1. interstitial F at the coincidence interface of Pnma NiSi(010) with Ta-terminated WC-type TaN(0001), Γ = 1/1.42 atoms/nm², 5:19 interface supercell, twisted by 7.4°, TaN lattice strained 3.5% and -3%: RPBE (remark: the same calculation in r2SCAN missed its lab check; an idealized interface, with no sites tried inside the TaN; the conductor would break within itself first) Rice-Wang change in the work of separation per solute atom (negative if embrittling) (solute on the NiSi fracture surface) -2.58 eV
2. bare AlN(10$\bar{1}$0) surface, ordered monolayer of C6H6O (R-OH → RO* + H*, R = phenyl, H* on a surface anion), 4.32 molecules/nm², 2 per cell: optB88-vdW on rev-vdW-DF2 geometries (remark: this kind of calculation missed its lab check; such changes were mostly too negative) change in work function on coating (the step in the vacuum level, with no band bending) -0.42 eV
3. Rh atom inserted into amorphous Al$_3$O$_3$N, total cell charge 0, mean over cells of the lowest-energy site: r2SCAN+rVV10 on r2SCAN geometries (remark: not checked against measurements; a learned potential made the glass) solution energy (against bulk Rh) 2.96 eV, solution energy (against a free Rh atom) -2.83 eV
4. CoSi$_2$ in Fm$\bar{3}$m, fluorite structure, (110)[001] shear, other stress components relaxed: r2SCAN meta-GGA (remark: the structure may change to another form before the highest stress; past the first instability in r2SCAN) strain normal to the plane (at 28% shear strain) 4.8 %, strain normal to the plane (at 31.5% shear strain) 5.2 %, strain normal to the plane (at 35% shear strain) 5.5 %, strain normal to the plane (at 38.5% shear strain) 5.4 %, strain normal to the plane (at 42% shear strain) 0.7 %
5. free-standing graphene with a trivacancy, in a 69-atom periodic cell of the sheet: rev-vdW-DF2 on r2SCAN+rVV10 geometries net spin moment 1 μB
6. GaAs, O$_{\mathrm{As}}$-Sn$_{\mathrm{Ga}}$, charge state 0: r2SCAN meta-GGA (remark: such values missed their lab check, which had only other elements; one k-point can split like atoms by about 0.3 eV) initial-state Ga 2p binding-energy shift from the perfect crystal (mean over 3 atoms 2.5 Å from the defect's centre) 0.51 eV, initial-state Ga 2p binding-energy shift from the perfect crystal (mean over 3 atoms 5.7 Å from the defect's centre) -0.10 eV
7. amorphous In-Ga-Zn oxide (In:Ga:Zn = 2:3:1), O atom (bonded to 1 In and 2 Ga at 1.84 to 2.10 Å) (the lower in coupling of 2 such), defect-free, quenched sample 4: HSE06 on r2SCAN geometries (remark: such values missed their lab check; a learned potential made the glass; the sign means little, as η is near 1) quadrupole coupling C_Q of ¹⁷O -5.19 MHz
8. ZnInGaO4 in R3m, Ti on Zn's site, ordered model, charge +2, no free-carrier scattering, 1e20 defects/cm³: r2SCAN + T-matrix and Boltzmann transport (remark: this method missed its lab check on dopants that give free carriers; the defect's scattering is probably a little low; the real, disordered material conducts heat much less well) mean phonon-defect scattering rate (0.5 THz) 0.011 ns⁻¹, mean phonon-defect scattering rate (1.5 THz) 2.3 ns⁻¹
9. CoAl in Pm$\bar{3}$m, P$_{\mathrm{i}}$ defect, lowest-energy site, P coordinated by 4 Co and 4 Al: r2SCAN meta-GGA (remark: run without spin, though r2SCAN would give the crystal moments; rough, from a coarse k-mesh) relaxation volume 24.4 Å³
10. conversion of adsorbed CpRh(cod) plus adsorbed O into adsorbed CpRh(cyclo[CH$_2$CH$_2$CHCHCH$_2$CHCHCH]) plus adsorbed OH on rhodium (100), cod: 1,5-cyclooctadiene: harmonic transition-state theory on rev-vdW-DF2 (remark: this method missed its lab check on barriers; an adsorbate's ring lies on the surface, and has nearly left its metal; a lower path, on which other bonds change too, may exist) log10 of the backward rate constant in s⁻¹ (300 °C, per site at unit coverages) -15.0
11. HCOOH(ads) → CHOH(ads) + O(ads) on Ir(111) at a Cl precoverage of 7.8 nm⁻², 1.03 nm² of surface per periodic cell: rev-vdW-DF2 (remark: this method missed its lab check on clean surfaces' barriers; the layer rearranges into a higher form than its reference, and a lower one may exist; the search may have missed a lower arrangement of the layer) activation barrier from the adsorbed reactant 1.61 eV, reverse activation barrier from the separately adsorbed products 0.80 eV, energy of the transition state relative to the gas-phase reactant 1.32 eV
12. trimethylsilylated α-cristobalite SiO$_2$(101) (2.4 OSiMe3/nm², 2.4 OH/nm²), band of the antisymmetric Si-C stretch of CH3 bonded to Si (mixed with the rock of CH3 bonded to Si; one mode per cell) at the reacting site after the step O-H* + SiMe3(NMe2) → O-SiMe3* + HNMe2, cell covering 1.6 square nanometres: rev-vdW-DF2 (remark: not checked against measurements; one of several forms of this termination; the product may have lower forms) infrared intensity (per cell, field normal to the surface) 0.0 km/mol
13. reaction Hf(N(CH3)2)3(NH3)* → Hf(N(CH3)2)3(NH2)* + H* on Hf/N-terminated HfN(100): optB88-vdW//rev-vdW-DF2 (remark: the same calculation in rev-vdW-DF2 missed its lab check; the barrier may be too low, as DFT didn't follow the whole path) activation barrier from the adsorbed reactant 0.28 eV
14. amorphous HfO2 on amorphous In2O3, O atom (bonded to 2 Hf at 2.06 to 2.13 Å and 1 La at 2.24 Å; bonded to the added La; 2.8 Å into the amorphous HfO2 from the interface) at an O vacancy with 2 La in place of 2 Hf beside it (charge 0; 1.6 Å into the amorphous HfO2 from the interface) in a stack: PBEsol ΔSCF on HSE06 geometries (remark: atoms' shifts narrowly missed their lab check; one small model of the interface; includes a wider rearrangement of the stack) core-level O 1s binding-energy shift (relative to the same atom without the defect) -0.22 eV, initial-state part of the O 1s shift (relative to the same atom without the defect) -0.13 eV, final-state (screening) part of the O 1s shift (relative to the same atom without the defect) -0.09 eV
15. baddeleyite (ZrO$_2$), Hf$_{\mathrm{Zr}}$-Va$_{\mathrm{O}}$, charge +2, on the O site with 3 Zr at 2.05 to 2.16 Å, atom: Hf with 6 O at 2.02 to 2.14 Å, part of the defect: HSE06 ΔSCF on r2SCAN geometries (remark: such values missed their lab check, which had only other elements; the frozen core may make Hf's shifts 10 to 20% too large) core-level Hf 4f binding-energy shift (relative to Hf on Zr's site at charge 0) 0.50 eV
16. alpha-quartz GeO2 in P3121, Al on Ge's site next to interstitial H, in its lowest form at each charge: DD-r2SCAN (remark: not checked against measurements) lowest principal value of the elastic dipole (positive if it expands the crystal) (charge 0) -0.5 eV, middle principal value of the elastic dipole (positive if it expands the crystal) (charge 0) 1.0 eV, highest principal value of the elastic dipole (positive if it expands the crystal) (charge 0) 3.3 eV
17. bare Ru(0001), ordered monolayer of the carboxylic acid C7HF5O2 (R-COOH → RCOO* + ½ H2, R = pentafluorophenyl), 3.97 molecules per nm², 2 per cell: optB88-vdW on rev-vdW-DF2 geometries (remark: this kind of calculation missed its lab check; such changes were mostly too negative; noisy by about 0.05 eV) change in work function on coating 0.06 eV
18. reaction Ti(CH3CH(CH3)O)(CH3C(CH3)O)* → Ti(CH3CH(CH3)O)* + CH3C(CH3)O* on Si/Ti-terminated Ti5Si3(0001): rev-vdW-DF2 (remark: the saddle has no imaginary mode on a rigid slab; the program warned about an electronic state) Ti-O distance in the transition state (breaking bond) 2.85 Å, net Bader charge on the adsorbate in the transition state -0.61 e, zero-point correction to the forward barrier -0.01 eV
19. amorphous Ga-Zn mixed oxide with a molar Ga-to-Zn ratio of 1:1, Zn atom (neighbours O at 1.95, 1.97, 2.00 and 2.04 Å; nearest metal Ga at 3.04 Å; 2.01 Å from the defect) at an O vacancy (charge +2; the missing O was bonded to 2 Ga and 1 Zn; nearest metals Ga at 1.6 Å, Ga at 2.0 Å, Zn at 2.0 Å, Zn at 3.0 Å and Zn at 3.4 Å): HSE06 on r2SCAN geometries (remark: such values missed their lab check; a learned potential made the glass; includes a lasting rearrangement of the glass) quadrupole coupling C_Q of ⁶⁷Zn -17.4 MHz, field-gradient asymmetry η 0.26
20. sinoite (Si$_2$N$_2$O), N$_{\mathrm{O}}$ defect, total magnetization (μB): 1 for q = 0, 0 for q = -1: DD-r2SCAN (remark: from an extrapolated curve; such barriers missed their lab check, and real ones can be far lower) classical capture barrier from the configuration-coordinate curves (hole capture at charge -1) 0.85 eV
21. reaction Mo(N(CH3)2)4* → Mo(CH3NCH2)(N(CH3)2)3* + H* on Mo(321) precovered with 3.0 N(CH3)2 per nm², 1.67 nm² of surface per periodic cell: optB88-vdW//rev-vdW-DF2 (remark: the same calculation in rev-vdW-DF2 missed its lab check on clean surfaces' barriers) activation barrier from the adsorbed reactant 0.56 eV, energy of the transition state relative to the gas-phase reactant -1.53 eV, energy of the transition state less that on the clean surface, both relative to the gas 2.21 eV
22. bare Al(111) surface, ordered monolayer of the alcohol C8H18O (R-OH → RO* + ½ H2, R = octyl), 3.63 molecules/nm², 1 per cell: optB88-vdW on rev-vdW-DF2 geometries (remark: not checked against measurements; noisy by about 0.05 eV) work function of the uncoated surface 4.22 eV
23. homogeneous gas-phase protolytic reaction between SiF$_4$ and PH$_3$ producing PH$_2$SiF$_3$ and HF: ωB97X-D3(BJ) Si-P distance (new bond in the first product) 2.21 Å, Si-P Mayer bond order (new bond in the first product) 1.12, Hirshfeld charge on the Si in the first product 0.52 e, H-F distance (new bond in the second product) 0.93 Å, H-F Mayer bond order (new bond in the second product) 0.97
24. the reaction Ni(iPr-dad)2(g) + 10 CH3CH(CH3)OH(g) → Ni(s) + 10 CH3C(CH3)O(g) + 4 HCN(g) + 12 CH4(g), iPr-dad: 1,4-diisopropyl-1,4-diazabutadiene: ωB97M-V with measured sublimation enthalpies (remark: this method missed its lab check) reaction enthalpy at 298 K 1.92 eV